Computed values

Formula  Space group  Theory  Result
Fe1 Te2 Ti1  Pmna  r2SCAN+rVV10  mean Fe Bader volume 13.3 Å^3; mean Ti Bader volume 11.5 Å^3; mean Te Bader volume 35.9 Å^3
potassium iodate (KIO₃)  R3c  DFT (r2SCAN)  mean K Bader volume 20.3 Å^3; mean I Bader volume 15.9 Å^3; mean O Bader volume 17.5 Å^3
C₃H₉BF₃P  P2₁/m  r2SCAN+rVV10  mean C Bader volume 12.4 Å^3; mean H Bader volume 5.9 Å^3; mean B Bader volume 1.9 Å^3; mean P Bader volume 10.7 Å^3; mean F Bader volume 16.3 Å^3
Ga6 In5 Sn1  C2/m  DFT (r2SCAN)  mean In Bader volume 23.3 Å^3; mean Ga Bader volume 21.0 Å^3; mean Sn Bader volume 25.4 Å^3
In1 La2 Sc1  P4/mmm  DFT (r2SCAN)  mean La Bader volume 28.9 Å^3; mean Sc Bader volume 19.6 Å^3; mean In Bader volume 40.6 Å^3
C₈H₂₈Cl₈N₄O₂Sn  P1̄  r2SCAN+rVV10  mean N Bader volume 10.5 Å^3; mean H Bader volume 4.1 Å^3; mean Sn Bader volume 12.4 Å^3; mean C Bader volume 7.6 Å^3; mean O Bader volume 18.5 Å^3; mean Cl Bader volume 31.0 Å^3
SrAl2O4  Ama2  DFT (r2SCAN)  mean Sr Bader volume 18.2 Å^3; mean Al Bader volume 3.5 Å^3; mean O Bader volume 17.8 Å^3
Au2 Cu4 Y3  C2/m  DFT (r2SCAN)  mean Y Bader volume 15.5 Å^3; mean Cu Bader volume 18.4 Å^3; mean Au Bader volume 27.2 Å^3
O1 Sc3 Sn1  P4/mbm  DFT (r2SCAN)  mean Sc Bader volume 12.5 Å^3; mean Sn Bader volume 38.4 Å^3; mean O Bader volume 12.6 Å^3
K3NaCr2O8  P-3m1  DFT (r2SCAN)  mean K Bader volume 19.2 Å^3; mean Na Bader volume 7.9 Å^3; mean Cr Bader volume 7.1 Å^3; mean O Bader volume 17.4 Å^3
La1 O6 Ti1 V1  P3  DFT (r2SCAN)  mean La Bader volume 19.0 Å^3; mean Ti Bader volume 6.9 Å^3; mean V Bader volume 6.3 Å^3; mean O Bader volume 13.9 Å^3
ordered Hf₀.₅Zr₁.₅Pt  P4mm  DFT (r2SCAN)  mean Hf Bader volume 16.9 Å^3; mean Zr Bader volume 16.5 Å^3; mean Pt Bader volume 25.0 Å^3